First-principles data

When As on O's site in monoclinic HfO2 [P21/c] (on the O site with 3 Hf neighbours at a mean 2.08 Å, net spin 0 μB at charge +1 and 1 μB at charge 0) is calculated with HISS (remark: it has rearranged away from the named sites; a lower electronic state was found; one charge is never the lowest (negative U); the host also self-traps holes; such values missed their lab check), the vertical emission energy for radiative hole capture at charge state 0 is 2.34 eV and the vertical photoionisation energy for hole release from charge state +1 is 6.14 eV.